First-principles data

CsTi2W7Si18N36 [P-6m2] by r²SCAN -> incompressibility 74 GPa
Sn2Zr3N2(0001) surface [R-3m], slab: large by learned potential, on a structure that it relaxed and DFT didn't -> MLIP adsorption energy of H (MLIP-relaxed structure, no DFT relaxation) 0.08 eV
Cu2SiO3 [P2221] by r²SCAN -> incompressibility 31 GPa
ReLiO2F4(113) surface [P-421m] by r2SCAN+rVV10 -> surface energy σ 0.2 J/m^2
AlInBeSiN4 [Pc], interstitial H by r²SCAN (remark: may include the filling of a band) -> binding energy (BE) of one additional H atom -2.36 eV
Fe4Ti3Si [Im-3m] by r²SCAN -> shear modulus G 140 GPa, modulus of elasticity 348 GPa
MgZn5O6 [C2/m] by r²SCAN -> magnetic moment 0.0 μB/atom
NbTaNa2Te4(10-12) surface [P-6m2] by r2SCAN+rVV10 (remark: may be polar) -> surface energy σ 0.6 J/m^2